Computed values

WC run on BaHfSe₃ (space group #38) (remark: doubtful: the gap is so narrow that the bands may be inverted) finished: electron band mass = 0.19 m_0